DFT results

iridium (Fm3̄m), unsupported (111) film with a thickness of 0.67 nm, made, 3-atomic-layer slab, ordered Cl adsorption on the top side at a coverage of 7.8 × 10¹⁴ atoms/cm², conduction along [101̄] at 300 K / RPBE on rescaled r²SCAN geometries (remark: not checked against measurements; the adsorbed atoms are so close that they probably repel and overlap) / G_ball/W (ΔEF = -0.2 eV): 13.4 G₀/nm / G_ball/W (ΔEF = -0.1 eV): 13.4 G₀/nm / G_ball/W (ΔEF = +0.1 eV): 13.7 G₀/nm / G_ball/W (ΔEF = +0.2 eV): 13.5 G₀/nm
nickel monoaluminide (Pm3̄m), unsupported (100) film with a thickness of 1.29 nm, made, 9-atomic-layer slab, Al termination on both surfaces, 300 K, current ∥ [010] / PBEsol on rescaled r²SCAN geometries (remark: not checked against measurements) / width-normalised Sharvin conductance GSh/W: 15.9 G₀/nm / ballistic Landauer conductance per cross-sectional area G/A: 0.957 ×10¹⁵ S/m² / per-area ballistic conductance ratio (G/A)/(G/A)_bulk: 0.962 / (σ/τ)/(σ/τ)_bulk at equal constant τ: 0.942